HSE06 on r2SCAN geometries run on amorphous indium gallium oxide with an atomic In:Ga ratio of 2:1, O atom (bonded to 4 In; 3.03 Å from the defect) at an O vacancy (charge 0; the missing O was bonded to 3 In and 1 Ga; nearest metals In at 1.7 Å, In at 2.0 Å, Ga at 2.2 Å, In at 2.7 Å and Ga at 3.3 Å) (remark: such values missed their lab check; a learned potential made the glass; includes a lasting rearrangement of the glass) finished: ¹⁷O quadrupolar coupling constant C_Q = 1.13 MHz
PBEsol run on Zr adatom on Al-terminated D023 Al3Zr(110), bulk-terminated, minimum-surface-energy termination (remark: the same calculation in r2SCAN missed its lab check on pure metals' adatoms; its lowest form is Zr on Al's site plus Al adatom; a lower path may exist) finished: diffusion barrier Em perpendicular to [-110] = 1.44 eV, Q⊥ (E_f + Em) for diffusion perpendicular to [-110], stoichiometric crystal at 300 °C = 2.99 eV, migration barrier across [-110] relative to the lowest metastable state on the path = 1.22 eV
rev-vdW-DF2 run on HN(CH3)2 adsorbed on Si-terminated ZrSi2(021) (axes c < a < b) (remark: this method missed its lab check on binding energies) finished: adsorption Gibbs free energy ΔG_ads(T, p) at T = 200 °C and p = 10 Pa, harmonic approximation = 0.25 eV, adsorption Gibbs free energy ΔG_ads(T, p) at T = 300 °C and p = 10 Pa, harmonic approximation = 0.50 eV, adsorption Gibbs free energy ΔG_ads(T, p) at T = 400 °C and p = 10 Pa, harmonic approximation = 0.76 eV
DD-r2SCAN run on m-zirconium dioxide, (C_O–V_O) defect complex, most favourable atomic arrangement for each defect charge (remark: the supercell may bias an open shell's anisotropy; not checked against measurements) finished: lowest principal value of the elastic dipole tensor for q = -1, EF = E_VBM (positive = expansive) = 4.1 eV, second-largest principal value of the elastic dipole tensor Pij at q = -1 with the Fermi level at the valence band edge (positive sign for expansion) = 5.7 eV, P_max(q = -1, EF = E_VBM), largest eigenvalue of the elastic dipole tensor (positive = expansion) = 10.6 eV
RPBE run on oxygen adatom on nickel (111) finished: d(ad–Ni), shortest, most stable site = 1.85 angstrom, adatom z coordinate at its ground-state site, with the clean surface's topmost atom at z = 0 = 1.20 angstrom, Bader charge q in the most favorable site = -0.89 e, magnitude of the Hirshfeld atomic spin population N↑ − N↓ of the adatom at the minimum-energy site = 0.14 Bohr magnetons, ΔE(hcp − fcc) = 0.113 eV
DD-RSH-CAM run on ordered Hf0.5Zr0.5O2 (space group P2_1), B_Hf center, chemically ordered alloy finished: r_min(B–O), charge state q = -1 = 1.36 angstrom, B off-site displacement, q = -1 = 1.27 angstrom
ωB97M-V/SMD//B3LYP-D4 run on aqueous Si-N acid hydrolysis of Si(NH2)2F-NH2 (SiN cluster model) with H3O⁺, associative pathway, 3 additional explicit waters, etchant concentration 1 mol/L (remark: this method missed its lab check) finished: ΔEel(separated reactants → reactant complex) = -73.6 kJ/mol, electronic energy of the first transition state (Si-O bond formation) relative to the separated reactants = -63.5 kJ/mol, first-intermediate (adduct) electronic energy relative to the free reactants = -103.6 kJ/mol, electronic energy of the second intermediate (adduct) relative to the isolated reactants = -104.8 kJ/mol, ΔE_elec of the H-transfer transition state TS2 vs. separated reactants = -87.8 kJ/mol, electronic energy of the third intermediate (an adduct) with respect to the isolated reactants = -102.1 kJ/mol
ωB97M-V/SMD//B3LYP-D4 run on aqueous cleavage of the Si-O bond of Si(OPO(OH)2)(OSiH3)2-OSiH3 (a cluster model of SiO2) by water (helped by H3PO4), associative pathway, 3 additional explicit waters, etchant concentration 1 mol/L (remark: this method missed its lab check) finished: electronic energy of the third transition state (Si–O bond breaking) with respect to the separated reactants = -34.9 kJ/mol, relative electronic energy of the product complex (separated reactants set to zero) = -53.2 kJ/mol
harmonic transition-state theory on optB88-vdW//rev-vdW-DF2 run on elementary step SiCl3* + * → SiCl2* + Cl* on Mo(111) (remark: the same calculation in rev-vdW-DF2 missed its lab check on barriers; further bonds break past the saddle) finished: decadic logarithm of the forward rate coefficient in s⁻¹ at 200 °C = 10.8, decadic logarithm of the forward rate coefficient in s⁻¹ at 300 °C = 11.2, decadic logarithm of the forward rate coefficient in s⁻¹ at 400 °C = 11.5, log10 kb (s⁻¹ per site, unit coverages) at 300 °C = 4.1
RPBE//rev-vdW-DF2 run on elementary step cyclo[C(CH(CH3)2)CH(O)CHC(CH3)CHCH]* + O* -> cyclo[C(CH(CH3)2)CH(O)CHC(CH2)CHCH]* + OH* on the Ru(0001) surface finished: Ea relative to separately adsorbed reactants = 1.29 eV
transition-state theory on r2SCAN+rVV10 run on clean Si(001)-2×1, calculated in a cell of four dimers, reaction AsH3(g) → AsH2* + H* (dissociative adsorption) at the two atoms of one dimer (bare Si and bare Si), 1.18 nm² cell (remark: this method missed its lab check on barriers) finished: log10 of the surface reaction rate constant in s⁻¹, starting from the adsorbed state, at 1000 °C = 10.6
r2SCAN+rVV10 run on SiH3/Co(0001), clean surface, not dissociated, surface concentration 1.19E14 cm-2 (remark: this method missed its lab check) finished: binding energy to the surface (negative if bound) = -3.36 eV
r2SCAN+rVV10//rev-vdW-DF2 run on Al(EtCp)(CH3)2 adsorbed on Al/Ni-terminated NiAl(110) (remark: the same calculation in rev-vdW-DF2 missed its lab check on binding energies) finished: adsorption Gibbs free energy ΔG_ads(T, p) at T = 200 °C and p = 10 Pa, harmonic approximation = -0.10 eV, adsorption Gibbs free energy ΔG_ads(T, p) at T = 300 °C and p = 10 Pa, harmonic approximation = 0.22 eV, adsorption Gibbs free energy ΔG_ads(T, p) at T = 400 °C and p = 10 Pa, harmonic approximation = 0.54 eV
LAK on r2SCAN geometries run on a-InGaZnO4 (low density, 5.53 g/cc), O atom (bonded to 3 In and 1 Zn; 3.57 Å from the defect) at interstitial H (charge +1; as a hydroxyl; nearest metals In at 2.6 Å, In at 2.6 Å, In at 2.7 Å, Ga at 2.8 Å and Ga at 2.8 Å) (remark: such values missed their lab check; a learned potential made the glass; includes a lasting rearrangement of the glass) finished: ¹⁷O quadrupolar coupling constant C_Q = -2.58 MHz
PBEsol run on rutile TiO2 with 4 interstitial H and 1 Ti vacancy in 16 formula units, lowest arrangement found, stress-free, space group Cm, the ideal rutile cell's axes a ≤ b (remark: not checked against measurements; functionals disagree on whether it's polar; the cell is polar, so this may be a frozen ferroelectric's response; undoped rutile TiO2 comes out much too soft; includes local shifts around the defects) finished: ionic polarisation using formal charges = 1.7 μC cm⁻²
rev-vdW-DF2//r2SCAN+rVV10 run on atomic O adsorbed on GaAs(110), with one OH on each top Ga and one H on each top As, coverage 0.74 per nm² (remark: not checked against measurements; the surface is metastable, as it has a lower form; at best metastable, as a reacted form is lower in r2SCAN+rVV10; a bond of the surface opens) finished: binding energy to the surface (negative if bound) = -4.58 eV, E_ads (vs. ½ O2) = -1.50 eV
r2SCAN run on molybdenum disilicide (space group I4/mmm), substitutional W on the Mo site at a stacking fault on the (110) plane, 1/4[1-11] translation across the fault plane (remark: not checked against measurements) finished: segregation energy at the site closest to the fault plane (negative = bound) = 0.065 eV, segregation energy at the lowest-energy site near the fault (negative = bound) = 0.001 eV
PW6B95-D3(BJ)//ωB97X-D3(BJ) run on product complex of the vapor-phase ligand redistribution InF3 + SiH2Cl2 → InClF2 + SiH2ClF, singlet state (remark: not checked against measurements) finished: H − H(separated reactants) at 298 K = -170.4 kJ/mol
r2SCAN ΔSCF on HSE06 geometries run on a-Al2O3/a-InGa3Zn2O8 stack, O atom (bonded to 3 Al at 1.77 to 1.86 Å; 3.3 Å from the defect's centre; 2.4 Å into the amorphous Al2O3 from the interface) at an O vacancy with added 2 H (charge +2; 0.9 Å into the amorphous InGa3Zn2O8 from the interface) in a stack (remark: atoms' shifts narrowly missed their lab check; one small model of the interface; includes a wider rearrangement of the stack) finished: ΔBE (O 1s, same atom, with defect minus without) = 0.86 eV
DD-r2SCAN run on β-silicon nitride (space group P6_3/m), Ge_N center, N sublattice position coordinated by 3 Si atoms, mean separation 1.73 Å, total spin magnetization 1 μB (charge state 0), 0 μB (charge state -1), metastable state of the -1 defect (remark: one charge is never the lowest (negative U)) finished: charge-state transition level (-1/0) referenced to the VBM = 4.83 eV, charge-state transition level (-1/0) under the CBM = 2.12 eV
r2SCAN run on Sr3Rh8B6 (space group Fmmm), r2SCAN structure, axes a < b < c finished: Sharvin conductance per unit area through the (001) plane = 0.318 ×10¹⁵ S/m², Sharvin conductance per unit area through the (100) plane = 0.346 ×10¹⁵ S/m², Sharvin conductance per unit area through the (010) plane = 0.298 ×10¹⁵ S/m², Sharvin conductance per unit area through the (110) plane = 0.331 ×10¹⁵ S/m², Sharvin conductance per unit area through the (101) plane = 0.355 ×10¹⁵ S/m², Sharvin conductance per unit area through the (011) plane = 0.339 ×10¹⁵ S/m²
PBEsol ΔSCF on r2SCAN+rVV10 geometries run on gaseous hafnium tetrabromide (HfBr4), Hf atom (bonded to 4 Br), isolated molecule (remark: its lab check passed, but lacked some of these elements; less sure for a transition metal in a compound) finished: XPS chemical shift of Hf 4f7/2 vs. Hf bonded to 4 Cl in HfCl4(g) = -0.39 eV
optB86b-vdW on r2SCAN geometries run on WC (space group P-6m2), neutral C vacancy (remark: not checked against measurements) finished: formation energy referenced to diamond = 2.65 eV
PBEsol ΔSCF on r2SCAN+rVV10 geometries run on bare, unpassivated (0001) surface of the α polymorph of Al2O3, surface Al atom (bonded to 3 O, and to C of the adsorbate; 0.3 Å above the adsorbate-free surface's top heavy atom) beside intact adsorbed thiophene, at a coverage of 0.73/nm² (remark: its lab check passed, but had no case like this; its calibration, in a metal, may not carry over) finished: Al 2p3/2 XPS peak position on a binding-energy scale zeroed at the adsorbate-free surface's vacuum level and calibrated with one measured line = 78.40 eV
PBEsol run on Ge(100)-(2×1) surface made up of H–Ge–Ge–SH dimers with all SH groups on one side of the row, band of the Ge-S stretch of SH bonded to Ge (mixed with the motion of the slab's own bonds; 4 modes per cell), 1.3 nm² supercell finished: intensity-weighted ⟨ν̃_harm⟩ = 375 cm^-1
RPBE on rescaled r2SCAN geometries run on rhodium metal (space group Fm-3m), unsupported (110) film with a thickness of 1.75 nm, made, 13 ML, T = 300 K, I ∥ [1-10] (remark: not checked against measurements; functionals differ widely on its moments) finished: width-normalised Sharvin conductance GSh/W = 36.8 G₀/nm, ballistic conductance per unit area = 1.61 ×10¹⁵ S/m², Sharvin conductance per unit area relative to the bulk value = 0.712, bulk-normalized conductivity (CRTA, same τ as bulk) = 0.554
PBE0-D3(BJ)//ωB97X-D3(BJ) run on the gas-phase dissociative ionization e⁻ + ZrCpH3 → ZrCpH2⁺ + H + 2 e⁻ (remark: not checked against measurements) finished: minimum energy thermochemically required for the reaction at 0 K = 9.20 eV
PBEsol (partly with r2SCAN force constants) + T-matrix and Boltzmann transport run on B3 aluminium phosphide, Si_P center, defects of charge -1 at 1 × 10²⁰ cm⁻³, no scattering by free electrons or holes (remark: the same calculation in r2SCAN missed its lab check on dopants that give free carriers; the defect's scattering is probably a little low; the change in the bonds probably reaches beyond the atoms calculated) finished: average inverse relaxation time for phonon-defect scattering at 1 THz = 0.025 ns⁻¹, average inverse relaxation time for phonon-defect scattering at 1.5 THz = 0.14 ns⁻¹, average inverse relaxation time for phonon-defect scattering at 2 THz = 0.53 ns⁻¹, average inverse relaxation time for phonon-defect scattering at 3 THz = 11 ns⁻¹, average inverse relaxation time for phonon-defect scattering at 4 THz = 47 ns⁻¹, average inverse relaxation time for phonon-defect scattering at 6 THz = 34 ns⁻¹
DD-PBE0 on HSE06 geometries run on m-hafnia, Hf_i center, charge -1, spin 1/2, about C1 symmetry, nucleus: O with 4 Hf at 2.14 to 2.28 Å, 3.55 Å from the atom with the most spin finished: isotropic part of the ¹⁷O hyperfine tensor = -4.87 MHz, electron–nuclear dipolar coupling constant T for ¹⁷O (A∥ = A_iso + 2T) = -3.65 MHz, eQV_zz/h at the ¹⁷O nucleus = 0.41 MHz, local spin population from Voronoi analysis = 0.044 electrons
TASK run on Si vacancy defect near the (110) Si/SiO2 interface, 6.7 Å into Si from interface 1, 4-fold Si-coordinated site (remark: one site in one model; a nearby site is lower; a lower state of another sort isn't counted; the same calculation in HSE06 missed its lab check) finished: spacing of the (q/q−1) and (q+1/q) charge transition levels, U_eff = ε(q/q−1) − ε(q+1/q), at q = +1 = 0.37 eV, spacing of the (q/q−1) and (q+1/q) charge transition levels, U_eff = ε(q/q−1) − ε(q+1/q), at q = -1 = 0.02 eV
B2GP-PLYP-D3(BJ)//ωB97X-D3(BJ) run on the gas-phase ion-pair formation e⁻ + EtCp → C7H8⁺ (SMILES CCC1=CC=C[C]1) + H⁻ + e⁻, parent molecule: ethylcyclopentadienyl radical (remark: not checked against measurements; a ground state's spin is unsure) finished: minimum energy thermochemically required for the reaction at 0 K = 12.25 eV
ωB97M-V/C-PCM//B3LYP-D4 run on aqueous Si-N acid hydrolysis of Si(NH2)3-NHSiF3 (SiN cluster model) with H3O⁺, associative pathway, 3 additional explicit waters, etchant concentration 1 mol/L (remark: this method missed its lab check) finished: ΔG‡ of TS4 measured from the separated reactants at 25 °C (step with 3 H transfers) = -17.1 kJ/mol, free energy of the adduct INT4 relative to the isolated reactants at 25 °C = -104.7 kJ/mol, Gibbs energy of the fifth transition state relative to the separated reactants (Si-N breaks and H transfer, 25 °C) = 3.6 kJ/mol, G_rel of the product complex (25 °C, reference: infinitely separated reactants) = -106.4 kJ/mol